Simulation summary

Task: estimate the DFT (LDA) result for an 8-layer stack of BN in Ab Bc Ca Ab Bc Ca Ab Bc stacking (stacking listed bottom to top, anions in uppercase) (remark: not checked against measurements).
Answer: electrostatic potential offset of layer 8 relative to layer 7 (averaged over each layer's atoms, layers labelled from the bottom) 131.2 mV

Q: What does rev-vdW-DF2 give for an 8-layer stack of H-MoTe2 in AbA BcB CaC AbA BcB CaC AbA BcB stacking (stacking listed bottom to top, anions in uppercase) (remark: not checked against measurements)?
A: The electrostatic potential offset of layer 8 relative to layer 7 (averaged over each layer's atoms, layers labelled from the bottom) is -65.5 mV.